First-principles data

According to DFT-PBEsol, TiAuAl (F-43m) has a calculated energy band gap of 0.73 eV.
At the hybrid DFT (HSE06) level, Ca2MnO3 (Immm) shows a calculated energy band gap of 4.20 eV.
At the sX-LDA level, SnSb2S2Te2 (R3m) (remark: doubtful: the gap is so narrow that the bands may be crossed or inverted) shows a calculated energy band gap of 0.08 eV.
At the hybrid DFT (HSE06) level, SnPbInI7 (Cm) shows a calculated energy band gap of 2.11 eV.
According to DFT (r2SCAN), anticotunnite Li2S (biaxial ε∥ = -0.5%, (100) plane) has a calculated energy band gap of 4.54 eV.
According to hybrid DFT (HSE06), zinc blende MgSe (biaxial ε∥ = +0.8%, (001) plane) has a calculated energy band gap of 3.59 eV. In the lab, unstrained MgSe (zinc blende, F-43m) shows a band gap of 4.05 eV (300 K).
According to hybrid DFT (HSE06), TiSn3S6Se2 (C2/m) has a calculated energy band gap of 1.07 eV.
According to DD-RSH-CAM, Cs2ZrBr5I (I4mm) (+1.6% biaxial strain in the (100) plane, other dimensions held) has a calculated energy band gap of 4.83 eV.
According to SCAN0, ordered MnCd0.5Hg0.5S1.5Se0.5 (Pm) (same cell size and shape as Zn2CdHgS3Se) has a calculated energy band gap of 2.23 eV.
According to DD-RSH-CAM, Cs2PbBr4 (C2/m) has a calculated energy band gap of 4.96 eV.
At the GW (G₀W₀@r²SCAN) level, ordered Mg0.5Cd0.5O (R3m) shows a calculated energy band gap of 2.23 eV.
According to rVV10, NiRhAl2 (I-4m2) has a calculated energy band gap of 0.00 eV.
At the DFT-PBEsol level, Mo3Al (Immm) shows a calculated energy band gap of 0.00 eV. Experiment gives Mo3Al (A15, Pm-3n) a band gap of 0 eV (a metal, no gap).
At the WC level, MAX-phase Ti2AlN (+2% [1-100] uniaxial strain) shows a calculated energy band gap of 0.00 eV. Measurements on unstrained Ti2AlN (MAX phase, P63/mmc) find a band gap of 0 eV (a metal, no gap).
According to rVV10, LaHCl2 (R3m) has a calculated energy band gap of 4.02 eV.
According to OFR2, La3RuZn2 (P4/mmm) (-2.4% biaxial strain in the (001) plane, other dimensions held) has a calculated energy band gap of 0.00 eV.
At the r²SCAN50 level, Sr2AuO2Br (R-3m) shows a calculated energy band gap of 6.77 eV.
At the HSE03+SOC level, ordered Rb2S0.5Se0.5 (P4/mmm) shows a calculated energy band gap of 2.50 eV.
According to hybrid DFT (HSE06), NbRuZn2 (P4/mmm) has a calculated energy band gap of 0.00 eV.
At the DFT (r2SCAN) level, anatase TiO2 (I41/amd) (+1.5% shear strain between [001] and [100]) shows a calculated energy band gap of 2.53 eV. Experiment gives unstrained TiO2 (anatase, I41/amd) a band gap of 3.2 eV.
According to GW (G₀W₀@HSE06), Sc2Te2Se (Cc) (shear strain of +3% between the [010] and [001] directions) has a calculated energy band gap of 1.55 eV.
According to GAM, LaNiGa5 (P4/mmm) has a calculated energy band gap of 0.00 eV.
According to DFT (LDA), ordered K0.4Li0.6I (C2/m) (remark: doubtful: this method may have relaxed the cell to another structure than the given one) has a calculated energy band gap of 3.98 eV.
At the optB88-vdW level, Ti3TaNb2Mo3Al3 (Cmm2) shows a calculated energy band gap of 0.00 eV.